{"formula": "ScMg3", "sg": "Pm-3m", "xc": "DFT (r2SCAN)", "density [g/cm³]": 2.15, "energy above competing phases [meV/atom]": -3, "cohesive energy [eV/atom]": 2.32, "states at Fermi level [per eV per atom]": 0.82}
{"formula": "AcOF", "sg": "R-3m", "xc": "DFT (r2SCAN)", "shear modulus [GPa]": 48, "Young's modulus [GPa]": 126}
{"formula": "pyrochlore Tb₂Ge₂O₇", "xc": "an optimally tuned hybrid", "remark": "4f levels left out", "calculated band gap [eV]": 5.82}
{"formula": "orthorhombic Sr₇In", "sg": "#62", "case": "(010) surface", "xc": "RPBE", "adsorption energy of N by RPBE [eV]": -1.25}
{"formula": "trigonal LiMg₂AsI₂", "sg": "#164", "case": "(011̄1) surface", "xc": "r2SCAN+rVV10", "surface energy [J/m2]": 0.37}
{"formula": "rhombohedral NaInSe₂", "sg": "#166", "xc": "r2SCAN+rVV10", "net magnetic moment [μB/atom]": 0.00}
{"formula": "monoclinic LaPtAuSn₂", "sg": "#11", "xc": "DFT (r2SCAN)", "formation energy [eV/atom]": -0.87}
{"formula": "triclinic Bi₅HgO₅(NO₃)₄F₃", "sg": "#1", "xc": "optB86b-vdW", "net magnetic moment [μB/atom]": 0.00}
{"formula": "trigonal MgZn₃BeSe₅", "sg": "#156", "xc": "hybrid DFT (HSE06)", "calculated band gap [eV]": 2.61}
{"formula": "orthorhombic Rb₂ZnH₄", "sg": "#62", "case": "(102) surface", "xc": "DFT (r2SCAN)", "surface energy [J/m2]": 0.27}
{"formula": "MgPtV2O8", "sg": "C2/m", "xc": "r2SCAN+U", "net magnetic moment [μB/atom]": 0.00}
{"formula": "rhombohedral MgGa₃As₃Te", "sg": "#160", "xc": "r2SCAN+rVV10", "bulk modulus [GPa]": 61}
{"formula": "tetragonal SeO₂", "sg": "#135", "xc": "r2SCAN+rVV10", "binding energy of chains [meV/Å]": 356, "binding energy of chains without the dispersion term [meV/Å]": 267}
{"formula": "rhombohedral K₃Cu(CN)₄", "sg": "#161", "case": "(112̄0) surface", "xc": "r2SCAN+rVV10", "surface energy [J/m2]": 0.37}
{"formula": "monoclinic Mg₄InPTe₄", "sg": "#4", "xc": "derived from a search for surface states (r2SCAN)", "remark": "may differ on a face or cut of like energy", "share of the crystal's semilocal gap that the face keeps [%]": 93}
{"formula": "cubic Lu₂O₃", "sg": "#206", "xc": "DFT (r2SCAN)", "electronic permittivity by r2SCAN": 3.87, "measured": "electronic permittivity 4"}
{"formula": "tetragonal AlTaO₄", "sg": "#109", "case": "(110) surface", "xc": "DFT (r2SCAN)", "surface energy [J/m2]": 1.33}
{"formula": "Ba5SrMg2Si4O16", "sg": "C2", "xc": "DD-RSH-CAM with spin-orbit coupling", "calculated excess of the least direct gap over the band gap by DD-RSH-CAM [eV]": 0.00}
{"formula": "tetragonal SrIr₃GaAl₂", "sg": "#129", "xc": "hybrid DFT (HSE06)", "calculated band gap [eV]": 0.00}
{"formula": "triclinic NaTl₃Cr₂V₂Cl₁₂", "sg": "#1", "case": "(11̄0) surface", "xc": "DFT (r2SCAN)", "surface energy [J/m2]": 0.10}
{"formula": "tetragonal ScCoGa₅", "sg": "#123", "xc": "DFT (r2SCAN)", "formation energy [eV/atom]": -0.44}
{"formula": "V2In2N", "sg": "R-3m", "case": "neutral In vacancy", "xc": "DFT (r2SCAN)", "change of the net moment by a vacancy [μB]": 0.85}
{"formula": "orthorhombic Co₄ZnB₄", "sg": "#71", "xc": "DFT (r2SCAN)", "largest atomic moment [μB]": 0.96, "magnetisation [T]": 0.00, "size of the spin polarisation at Fermi level [%]": 0.00, "lead of parallel spins over the best other order [meV per magnetic atom]": -48}
{"formula": "Zr2NiSi4SbTe", "sg": "Cmmm", "xc": "DFT (r2SCAN)", "density [g/cm³]": 6.14, "cohesive energy [eV/atom]": 5.01, "states at Fermi level [per eV per atom]": 0.162}
{"formula": "Sr5La3Ru4Ta4O24", "sg": "P1", "xc": "DFT (r2SCAN)", "volume [Å³/atom]": 12.7}
{"formula": "triclinic TiNbO₃(PO₄)", "sg": "#1", "xc": "DFT (r2SCAN)", "formation energy [eV/atom]": -2.84}
{"formula": "tetragonal Cu₂MgSiS₄", "sg": "#121", "xc": "r2SCAN+rVV10", "bulk modulus [GPa]": 84}
{"formula": "orthorhombic FeNi₂Zn", "sg": "#51", "xc": "DFT (r2SCAN)", "density [g/cm³]": 8.59, "energy above competing phases [meV/atom]": 50, "cohesive energy [eV/atom]": 3.99, "states at Fermi level [per eV per atom]": 0.48}
{"formula": "SbB4As3O16", "sg": "P-4", "xc": "DFT (r2SCAN)", "volume [Å³/atom]": 11.8}
{"formula": "monoclinic Sr₃NiCu₂", "sg": "#12", "case": "(100) surface, no spin", "xc": "DFT (r2SCAN)", "surface energy [J/m2]": 0.33}
{"formula": "SrAg2GeS4", "sg": "I222", "case": "carriers: holes", "xc": "HSE06 with spin-orbit coupling where it matters, averaged at 300 K, over all directions", "mean hole mass in HSE06 [mₑ]": 0.44}
{"formula": "tetragonal SrGeN₂", "sg": "#122", "case": "(102) surface", "xc": "DFT (r2SCAN)", "surface energy [J/m2]": 1.45}